Simulation summary

According to r²SCAN, monoclinic KTl2InBr4 [P2/m] has a lowest zone-center optical phonon frequency (negative if imaginary) of 17.38 cm-1, an ε_∞ (isotropic average) of 4.190 and a directionally averaged long-wavelength refractive index of 2.047.

According to GGA-PBEsol, rhombohedral Ga4C3 [R-3m] (under biaxial strain of +1.6% in the (0001) plane) has a lowest zone-center optical phonon frequency (negative if imaginary) of 91.55 cm-1.

According to PET-MAD-S 1.6 (machine-learned potential), orthorhombic Cu2GeSe3 has a lowest zone-center optical phonon frequency (negative if imaginary) of 55.58 cm-1.

At the r²SCAN level, orthorhombic GaAlBP3 [Imm2] (at the lattice parameters of GaAlBAs3) shows a lowest zone-center optical phonon frequency (negative if imaginary) of 121.0 cm-1.

According to HSE, Co3Si [P63/mmc] (+3% biaxial strain in the (10-10) plane) has a lowest zone-center optical phonon frequency (negative if imaginary) of -64.85 cm-1.

According to MACE-MPA-0 (machine-learned potential), tetragonal YSc2InN4 [P4/mmm] (+2% biaxial strain parallel to (001), zero out-of-plane strain) has a lowest zone-center optical phonon frequency (negative if imaginary) of -128.3 cm-1.

According to MEAM (force field), tetragonal V3Ni2 [I4/mmm] (+1% axial strain in the [001] direction) has a lowest zone-center optical phonon frequency (negative if imaginary) of 85.74 cm-1.

At the LDA level, cubic AgSnBi [F-43m] shows a lowest zone-center optical phonon frequency (negative if imaginary) of 76.16 cm-1.